Calculated properties

With r2SCAN+U, we obtain for Bi2FePd3O8 (P-1) a mean Bader basin volume (Bi) of 17.9 Å³, a mean Bader basin volume (Fe) of 7.5 Å³, a mean Bader basin volume (Pd) of 14.1 Å³ and a mean Bader basin volume (O) of 11.4 Å³. Calculations on C4H5CdN2O4P (P2_1/c) with HSE06 yield a calculated least direct gap of 4.02 eV and a calculated band gap with spin-orbit coupling of 4.00 eV.